[DFT (r2SCAN)] c-elemental silicon, nearest-neighbor Sn_Si–C_i pair, charge 0, Cs symmetry, atom: the defect's C, with 3 Si as neighbours: Einstein frequency along the stiffest axis (all other atoms fixed) = 961 cm-1, Einstein-oscillator wavenumber ν̃_E for one atom vibrating along its second-stiffest axis in an otherwise rigid lattice = 768 cm-1, lowest vibrational wavenumber from the single-atom partial Hessian (all other atoms frozen) = 188 cm-1
[HSE06 at r2SCAN's lattice] 4H-carborundum, nearest-neighbor O_C–P_C pair, 4H polytype, charge +1, C1 symmetry, atom: the defect's O, with 2 Si as neighbours: Einstein frequency along the stiffest axis (all other atoms fixed) = 790 cm-1